r²SCAN predicts that Cs3Li2F5 [I4/mmm, No. 139] has a high-frequency dielectric constant ε_∞ (r2SCAN) of 2.30. r²SCAN gives Mg10Pd9Au2 [I4/mmm, No. 139] a mass density of 7.91 g/cm³, a cohesive energy per atom of 3.58 eV/atom and a density of states at the Fermi level of 0.295 per eV per atom. the study of doping limits (r²SCAN+rVV10, against HSE06's band edges) predicts that KHgSbS3 [C2/c] has a p-type dopability limit above the valence band edge of 0.77 eV, an n-type Fermi-level limit below E_C of 0.69 eV and a larger of the n-type and p-type doping limits of 0.77 eV. r²SCAN gives Cs2CaHf11N16 [P-3m1, No. 164] (without spin polarization) a ΔH_f of -1.7 eV/atom. r²SCAN predicts that DyNi2Si [Pnma] (no spin) has a ΔH_f of -0.7 eV/atom. r²SCAN predicts that SiO2: α-quartz with 2 N and 1 O added, structure 11da13 has an E − E_start of -10.02 eV. band alignment in G0W0 (on r²SCAN's bands) predicts that the (101) surface of PbHfF8 [I-4m2, No. 119] has a G₀W₀ ionisation potential (IP) of 12.65 eV and an E_vac − E_CBM (G0W0, most stable face) of 6.88 eV. r²SCAN gives Li2SiO3 [Cmc21, No. 36] a ΔH_f of -2.7 eV/atom. When it is measured, the formation enthalpy is -1649.5 kJ/mol (orthorhombic, 298.15 K). r²SCAN+rVV10 predicts that rocksalt LaS [Fm-3m, No. 225] has a magnetization M of 0.0 μB/atom. PBE gives Mo Σ5(310) with B and P a grain boundary formation energy of -0.967 J m-2, an embrittling potency of 0.035 eV per solute and a grain boundary excess length of 0.625 angstrom. RPBE gives the (001) surface of LaIrZnGeSb [P4/nmm, No. 129] a C adsorption energy (RPBE) of 3.70 eV. r²SCAN, against HSE06's band edges gives H_i in YAgTe2 [P-421m, No. 113] a donor level below the CBM of 0.78 eV, an acceptor level of interstitial hydrogen above the valence-band maximum of 0.69 eV and an ionization energy of the deepest defect level, measured from the nearer band edge of 0.69 eV.